First-principles data

- rhombohedral GeSi₄ (No. 166), antimony-for-silicon substitution (site 3 of 4), 1 out of 32: RPBE (remark: doubtful: it includes the strain energy of another functional's geometry) substitution energy 1.04 eV